First-principles data

With r2SCAN+rVV10//rev-vdW-DF2, we obtain for the surface reaction CH3N(CH)CH3* → N(CH3)2* + CH* on θ-phase CuAl2(101) (Al/Cu termination) (remark: not checked against measurements) a reaction energy (each species adsorbed separately) of -0.61 eV.

Calculations on the reaction RuCl(CO)3* → RuCl(CO)2* + CO* on Al/Ru-terminated RuAl(110) with rev-vdW-DF2 (remark: this method puts whole depositions too far uphill) yield a reaction energy (each species adsorbed separately) of -0.07 eV.

With rev-vdW-DF2 on r2SCAN+rVV10 geometries, we obtain for the reaction Si-O + HBr → Si-Br + H-O of one molecule with one Si-O bond in fluorinated silicate glass (SiOF) containing 7 at.% F (Si36F8O68 cell) (lowest identified by screening such bonds) (remark: the same calculation in r2SCAN+rVV10 missed its lab check on reaction energies; the glass is a bond-switching model) a reaction energy (from the free gas and the empty glass, negative if favourable) of -0.27 eV.

With RPBE//rev-vdW-DF2, we obtain for Cl elimination from adsorbed cyclo[C(CH2CH3)(SiCl3)CHCHCHCH] to cyclo[C(CH2CH3)(SiCl2)CHCHCHCH]* and Cl* on the NiSi(010) surface terminated by both Ni and Si (axes b < a < c) (remark: not checked against measurements; may include a sideways shift of the top layer, which this method favours) a reaction energy (each species adsorbed separately) of -0.92 eV.

With r2SCAN+rVV10, we obtain for the etch step (*Si)2(*SiH)Si• + F2(g) → (*Si)2(*SiH)SiF + F(g) (the dangling bond taking F from F2) on (2×1) Si(100) with one hydrogen atom chemisorbed on each atom of the surface dimers (periodic slab with a lateral area of 1.18 nm²) (remark: not checked against measurements; other bonds change too) a reaction energy (from the separated reactants to the separated products) of -4.16 eV, a reaction energy (from the separated reactants to the adsorbed products, before desorption) of -8.20 eV and a desorption energy of the gaseous product of 4.03 eV.

With r2SCAN+rVV10//rev-vdW-DF2, we obtain for the reaction OCHCH2CO* + O* → OCCH2CO* + OH* on the Ir(100) surface (remark: not checked against measurements) a reaction energy (each species adsorbed separately) of -0.68 eV.

With optB88-vdW//rev-vdW-DF2, we obtain for the reaction dmap* → CH3N(CH3)CH2C(CH3)O* + H* on Al-terminated Ni2Al3(10-11) (dmap: 1-dimethylamino-2-propoxide) (remark: not checked against measurements) a reaction energy (each species adsorbed separately) of -0.12 eV.

Calculations on the reaction AlH(CH3)2* → AlH(CH3)* + CH3* on Al/Rh-terminated RhAl(110) precovered with 7.9 CH3 per nm² (1.01 nm² cell) with RPBE//rev-vdW-DF2 (remark: this method puts whole depositions too far uphill; the surface itself rearranges; the layer rearranges into a higher form than its reference, and a lower one may exist) yield a reaction energy (each species adsorbed separately) of 1.46 eV.

Calculations on the reaction SiH* → H* + Si* on Si-terminated Mo3Si(110) precovered with 14.8 Si per nm² (1.35 nm² cell) with r2SCAN+rVV10//rev-vdW-DF2 (remark: not checked against measurements; an adsorbed state may be short-lived; the surface itself rearranges; the layer has a lower arrangement that the search missed) yield a reaction energy (each species adsorbed separately) of 0.13 eV.

Calculations on the elementary step HI_ad → H_ad + I_ad on the Mo(110) surface in the presence of 1.8 coadsorbed CH2CHCHCH2 per nm² (simulation cell of 1.12 nm² in the surface plane) with rev-vdW-DF2 (remark: not checked against measurements; the layer has a lower arrangement that the search missed) yield a reaction energy (each species adsorbed separately) of -2.65 eV.

Calculations on the reaction Ge-S + H2S → Ge-SH + H-S of one molecule with one Ge-S bond in GeS2 (amorphous) (one typical bond, r = 2.21 Å, θ(Ge–S–Ge) = 98°, nearest neighbors of attacked Ge: 4 S, of leaving S: 2 Ge) with PBE0-D3(BJ) on r2SCAN+rVV10 geometries (remark: the same calculation in r2SCAN+rVV10 missed its lab check on reaction energies; a learned potential made the glass) yield a reaction energy (from the free gas and the empty glass, negative if favourable) of 0.54 eV.

Calculations on CCO* → C2* + O* on Rh(111) precovered with 3.0 CHC/nm² (simulation cell of 1.01 nm² in the surface plane) with rev-vdW-DF2 (remark: not checked against measurements) yield a reaction energy (each species adsorbed separately) of 1.23 eV.

With rev-vdW-DF2, we obtain for the reaction TaCp(CO)4* → Ta(cyclo[CCHCHCHCH])(CO)4* + H* on N-terminated ε-TaN(10-11) (remark: this method puts whole depositions too far uphill; an adsorbate's ring lies on the surface, and has nearly left its metal) a reaction energy (each species adsorbed separately) of -1.45 eV.

Calculations on the reaction CH2CN* → CH2* + CN* on Hf/N-terminated HfN(100) with rev-vdW-DF2 (remark: not checked against measurements) yield a reaction energy (each species adsorbed separately) of 0.77 eV.

With optB88-vdW//rev-vdW-DF2, we obtain for breakdown of CH3CH already adsorbed on Si/Ti-terminated Ti5Si3(0001) into CH3* and CH* (remark: not checked against measurements; the program warned about an electronic state) a reaction energy (each species adsorbed separately) of -0.86 eV.

With rev-vdW-DF2, we obtain for the SiH2CH3–H bond-breaking step SiH3CH3* → SiH2CH3* + H* on Si-terminated t-MoSi2(112) with 2.4 (CH3)3CN nm⁻² preadsorbed (simulation cell of 1.65 nm² in the surface plane) (remark: not checked against measurements) a reaction energy (each species adsorbed separately) of -0.63 eV.

Calculations on the reaction C-C + HBr → C-Br + H-C of one molecule with one C-C bond in hydrogenated amorphous carbon (a-C:H) with 36% H (modelled as C96H54) (at one 1.58 Å bond picked for a low transition state, with the attacked C bonded to 4 C, and the leaving C to 1 H and 2 C at angles of 110° and 125° to the bond) with r2SCAN+rVV10 (remark: this method missed its lab check on reaction energies; the glass is a bond-switching model) yield a reaction energy (from the free gas and the empty glass, negative if favourable) of 0.20 eV.

With PBE0-D3(BJ) on r2SCAN+rVV10 geometries, we obtain for the reaction Ta-N + HCl → Ta-Cl + H-N of one molecule with one Ta-N bond in amorphous Ta3N5 (at one 2.04 Å bond picked as typical, with the attacked Ta bonded to 5 N, and the leaving N to 4 Ta at angles of 97°, 98° and 140° to the bond) (remark: the same calculation in r2SCAN+rVV10 missed its lab check on reaction energies; a learned potential made the glass; other bonds change too; the search is unsure in glasses with a metal; the molecule splits at another bond first; the attacked bond doesn't fully break) a reaction energy (from the free gas and the empty glass, negative if favourable) of 0.82 eV.

Calculations on the reaction C2H5* + H* → C2H6(g) (recombinative desorption) at two bonded surface atoms (In-C2H5 and P-H) on otherwise clean InP(111)A-2×2 (1.80 nm² slab cell) with rev-vdW-DF2//r2SCAN+rVV10 (remark: not checked against measurements) yield a reaction energy (to the separated products) of -0.40 eV, a reaction energy (to the adsorbed products, before desorption) of -0.59 eV and a desorption energy of the gaseous product of 0.19 eV.

With r2SCAN+rVV10, we obtain for the reaction Zn-O + H2S → Zn-SH + H-O of one molecule with one Zn-O bond in InGaZnO4 (amorphous) (one typical scissile bond of 2.01 Å, first coordination shell of the attacked Zn: 4 O, of the leaving O: 2 Zn, 2 In at 107°, 118° and 127° from the bond) (remark: this method missed its lab check on reaction energies; a learned potential made the glass; other bonds change too; the search is unsure in glasses with a metal; the molecule falls apart with no barrier) a reaction energy (from the free gas and the empty glass, negative if favourable) of 1.88 eV.

Calculations on the reaction Pt(MeCp)Me3 → Pt(MeCp)Me2* + Me* (dissociative adsorption) on clean Cu(111) (0.88 nm² slab cell) with r2SCAN+rVV10 (remark: not checked against measurements; other bonds change too) yield a reaction energy (from the separated reactants to the product) of -2.12 eV.

With RPBE//rev-vdW-DF2, we obtain for the reaction Al(C2H5)(EtCp)* → Al(C2H5)* + (EtCp)* on Al-terminated NiAl(100) (remark: this method puts whole depositions too far uphill; an adsorbate's ring lies on the surface, and has nearly left its metal) a reaction energy (each species adsorbed separately) of -1.52 eV.

With RPBE//rev-vdW-DF2, we obtain for the step Ti(CH3)Cl3* + H* → TiCl3* + CH4* on the C54 TiSi2(131) surface terminated by Si/Ti (setting a < b < c) (remark: this method puts whole depositions too far uphill) a reaction energy (each species adsorbed separately) of -1.62 eV.

With optB88-vdW//rev-vdW-DF2, we obtain for Al(C2H5)2* + CuCl* → Al(C2H5)2Cl* + Cu* on Al/Cu-terminated η2-CuAl(001) (b < c < a setting) (remark: this method puts whole depositions too far uphill) a reaction energy (each species adsorbed separately) of -0.01 eV.

With r2SCAN+rVV10, we obtain for the etch step (*Ge)GeF3 + HF(g) → *GeH + GeF4(g) (HF breaking the last Ge-Ge back bond; once the site has reacted with 2 F2) on (2×1) Ge(100) with one fluorine atom chemisorbed on each atom of the surface dimers (periodic slab with a lateral area of 1.28 nm²) (remark: not checked against measurements; may include the relief of strain in an etched pit; other bonds change too) a reaction energy (from the separated reactants to the adsorbed products, before desorption) of -0.13 eV and a desorption energy of the gaseous product of 0.60 eV.

Calculations on H2* → 2 H* on CH2CHCH2-precovered Ru(0001) (2.9 CH2CHCH2/nm²) (simulation cell of 1.02 nm² in the surface plane) with rev-vdW-DF2 (remark: not checked against measurements) yield a reaction energy (each species adsorbed separately) of -0.75 eV.

Calculations on the reaction La-O + CH3OH → La-OCH3 + H-O of one molecule with one La-O bond in amorphous LaAlO3 (at one 2.79 Å bond picked for a low transition state, with the attacked La bonded to 6 O, and the leaving O to 4 La at angles of 87°, 127° and 130° to the bond) with rev-vdW-DF2 on r2SCAN+rVV10 geometries (remark: the same calculation in r2SCAN+rVV10 missed its lab check on reaction energies; a learned potential made the glass; other bonds change too; the search is unsure in glasses with a metal; the molecule falls apart with no barrier; the attacked bond doesn't fully break) yield a reaction energy (from the free gas and the empty glass, negative if favourable) of -0.72 eV.

With HSE06-D3(BJ)//r2SCAN+rVV10 with a CCSD(T) cluster correction, we obtain for the reaction O-Si(OEt)3* + OH → O-Si(OEt)2(OCHMe)* + H2O (hydrogen abstraction by a radical; following O-H* + Si(OEt)4 → O-Si(OEt)3* + EtOH; the grafted Si is bonded to one O of the surface) on α-cristobalite SiO2(101) with 4.9 single silanols per nm² (1.63 nm² cell) (remark: not checked against measurements) a reaction energy (from the separated reactants to the separated products) of -0.83 eV, a reaction energy (from the separated reactants to the adsorbed products, before desorption) of -1.45 eV and a desorption energy of the gaseous product of 0.62 eV.

Calculations on the reaction Mo((CH3)3CN)2(N(CH3)2)2* + H* → Mo((CH3)3CN)2(N(CH3)2)* + HN(CH3)2* on Si-terminated Mo5Si3(110) with RPBE//rev-vdW-DF2 (remark: this method puts whole depositions too far uphill) yield a reaction energy (each species adsorbed separately) of 0.14 eV.

Calculations on the step Si3H8* → SiH3SiH2SiH2* + H* on Cp-precovered CoSi(100) (Co/Si termination, 1.9 Cp nm⁻²) (simulation cell of 1.56 nm² in the surface plane) with RPBE//rev-vdW-DF2 (remark: not checked against measurements; an adsorbate has partly split; an adsorbed state may be short-lived; it may split as it lands) yield a reaction energy (each species adsorbed separately) of -0.43 eV.

Calculations on the reaction PFO* → PF* + O* on Co(0001) with RPBE//rev-vdW-DF2 (remark: not checked against measurements) yield a reaction energy (each species adsorbed separately) of -0.05 eV.

Calculations on Ni(C2H4)Cl* dissociation into NiCl* and C2H4* on Ni(111) with optB88-vdW//rev-vdW-DF2 (remark: this method puts whole depositions too far uphill) yield a reaction energy (each species adsorbed separately) of 0.38 eV.